HSE06 predicts that trigonal ordered CuCNSe₀.₅S₀.₅ [P3m1, trigonal] has a calculated minimum direct energy gap of 3.073 eV and a median of the optical transition energies of 6.670 eV.
r2SCAN gives tetragonal intermetallic Zr₂Co₂Sn [P4/mbm, tetragonal] (-1.5% strain applied along the [001] axis) an a of 7.196 angstrom, a lattice parameter c of 3.224 angstrom, a density of 8.336 g/cm^3, a mean NN distance of 2.662 angstrom, a shortest Zr–neighbor distance in the first coordination shell of 2.636 angstrom and a maximum first-shell Zr–neighbour separation r_max of 2.681 angstrom.
r²SCAN+D3(BJ) predicts that tetragonal carbon diselenide [P4₂/mnm, tetragonal] (pressure: 0.5 GPa) (remark: without LO-TO splitting) has a highest optical phonon frequency at Γ of 1302 1/cm.
PBEsol gives NbPt [Pmma] a density of states within about 0.2 eV of the Fermi energy of 0.813 states/eV per atom, a mean magnitude of the group velocity on the Fermi surface of 4.287 10⁵ m/s, a G_VRH of 121.5 GPa, an aggregate Young's modulus Y (VRH) of 314.8 GPa, a Hill-averaged Poisson ratio of 0.295 and an aggregate compressional wave velocity V_P of 5.267 km s⁻¹.